[HSE06 hybrid DFT] rhombohedral Al₅Mo in R-3c, No. 167: formation enthalpy = -0.27 eV atom⁻¹
[GFN1-xTB (tight binding)] W3MoS8 in Imm2, at 8 GPa: harmonic mean of the directional hole effective masses = 0.536 m_e
[GAM] tetragonal barium iron tantalate in P4/mmm, No. 123, -0.8% (001) biaxial strain (remark: not the ground state): N(E) within ~0.2 eV of EF = 0.186 states/eV per atom, DOS spin polarization near EF = -71.93 %, maximum local spin moment = 3.819 Bohr magnetons, energy relative to the unstrained structure = 1.564 meV/atom, direction-averaged in-plane stress σip (positive for tension) = -2.094 GPa
[HSE06 hybrid DFT] Ta2Nb7 in C2/m, at 2 GPa: volume per atom = 17.7 Å3/atom
[DFT-LDA] monoclinic PtVS₃Se in Pm, No. 6: magnetic moment per atom = 0.15 μB/atom
[HSE06 hybrid DFT] orthorhombic AlCu₂Co₂Ir in Imm2, No. 44 (remark: doubtful): volume per atom = 13.0 Å3/atom
[HSE06 hybrid DFT] tetragonal AlKSe₂ in I4/mcm, No. 140: calculated band gap = 4.00 eV
[r2SCAN meta-GGA] tetragonal Hf₃SrBa₂O₉ in P4/mmm, No. 123, at a pressure of 1.5 GPa: volume change = -0.828 %
[optB88-vdW] monoclinic Sc₆CN₂ in C2/m, No. 12: calculated band gap = 0.00 eV
[revTPSS] CdHgSSe in Ima2 (remark: doubtful: it includes the strain energy of another functional's geometry): energy per atom referenced to the Pmm2 atomic arrangement = -0.437 meV/atom
[r2SCAN meta-GGA] tetragonal La₂AsBi in P4/mmm, No. 123: N(E) within ~0.2 eV of EF = 0.055 states/eV per atom, shear modulus (VRH average) = 36.11 GPa, E_Hill = 90.04 GPa, stiffness matrix element C11 = 104.8 GPa, stiffness matrix element C12 = 53.29 GPa, stiffness matrix element C13 = 19.64 GPa
[OFR2] LaCoPtSi2 in P4/nmm, spins ferromagnetic: magnetic moment per atom = 0.09 μB/atom
[rigid-ion Morse (force field)] trigonal NiMg₂O₃ in P-3m1, No. 164: volume per atom = 9.4 Å3/atom
[r2SCAN meta-GGA] tetragonal Sn₃CdO₄ in I4mm, No. 107: harmonic mean of the directional hole effective masses = 0.661 m_e
[HSE06+D3(BJ)] trigonal Pt₃SnS₄Se₄ in P3m1, No. 156, at a pressure of 1 GPa: calculated band gap = 0.21 eV
[LAK] trigonal Ta₂HfSiC₄ in P3m1, No. 156: volume per atom = 13.9 Å3/atom
[HSE06 hybrid DFT] orthorhombic MnMgO₃ in Cmcm, No. 63 (remark: not the ground state; doubtful: it includes the strain energy of another functional's geometry): formation enthalpy = -1.97 eV atom⁻¹
[PET-OMAD-S (machine-learned potential)] tetragonal BiSn₃Ag₄Ba₂ in P-4m2, No. 115: frequency of the lowest Γ-point optical mode (negative values denote imaginary frequencies) = 12.58 cm^-1
[DFT-LDA] monoclinic In₂MnS₂Se₂ in C2, No. 5, parallel spin configuration: maximum local spin moment = 4.346 Bohr magnetons
[HSE06 hybrid DFT] AgCuZn4 in C2/m (remark: doubtful: it relaxed to a cell whose proportions differ from the given one's by over 8%): N(E) within ~0.2 eV of EF = 0.186 states/eV per atom
[DFT (PBEsol)] FeSiAl in I4mm: formation enthalpy = -0.42 eV atom⁻¹
[r2SCAN meta-GGA] hexagonal WMoN₄ in P-6m2, No. 187, +1% (11-20) biaxial strain: volume per atom = 9.7 Å3/atom
[r2SCAN meta-GGA] Ba3MoO6 in C2/m: volume per atom = 16.9 Å3/atom
[WC] tetragonal Ag₄Mg₂Ba in I4/mmm, No. 139: R at 589 nm = 70.26 %, index of refraction at 589 nm = 1.386, extinction coefficient κ (λ = 589 nm) = 3.599, index of refraction at 193 nm = 0.872, extinction coefficient κ (λ = 193 nm) = 1.323